First-principles data

With linear response in r2SCAN, we obtain for divanadium carbide (space group P-3m1, No. 164) an electron-phonon coupling strength of 0.18.
Calculations on chalcopyrite MgSiAs2 (space group I-42d) with DFT-HSE06 yield an electron Fermi-surface complexity factor calculated with the HSE06 hybrid functional of 1, a HSE06 conduction-band effective mass in the light-mass direction of 0.33 mₑ, a m_e* (HSE06, heaviest direction) of 0.39 mₑ, a HSE06 minimum direct CB1–CB2 splitting near the CBM of 0.73 eV, an assured N_v*K* for electrons (HSE06) of 1 and an assured HSE06 electron DOS effective mass of 0.34 mₑ.
Calculations on ilmenite sodium bismuthate (space group R-3, No. 148) with r2SCAN+rVV10 yield a maximum directional lattice thermal conductivity at room temperature from the Boltzmann transport equation with r2SCAN of 6.98 W/(m K).
With r2SCANh, we obtain for KLaO2 (space group R-3m, No. 166) an E_form of -2.9 eV/atom.